DFT results

[r²SCAN with HSE06 band edges] Ruddlesden-Popper F7K3Zn2, O-for-F substitution (O_{F}), 8g site at (0, 0.5, 0.09), under growth conditions most favorable to the defect: defect formation energy ΔHD,q (q = +1, EF = EV) = 0.63 eV, defect formation energy ΔHD,q (q = 0, EF = EV) = 1.80 eV, defect formation energy ΔHD,q (q = -1, EF = EV) = 4.87 eV